{"formula": "amorphous 73.4ZrO2·19Ta2O5·7.6Nb2O5", "xc": "r2SCAN with HSE06's shift", "remark": "a learned potential made the glass", "calculated Tauc gap [eV]": 4.58, "RI at 633 nm": 2.185}